Calculations on a (110) film of InMnI3 (about 8 Å thick (on the ordered crystal's own axes), with Cl for the outermost I) with HSE06 (remark: doubtful: the result may have an error that comes from the set-up or the analysis) yield a maximum spin magnetic moment on a single atom of 4.354 Bohr magnetons.
Calculations on Se substituting for Ga in hexagonal YGaO3 (P63cm) (1 in 6) with vdW-DF-cx (remark: doubtful: differences from other cells or methods may come from unequal k-meshes, smearings or other settings) yield a maximum spin magnetic moment on a single atom of 0.518 Bohr magnetons.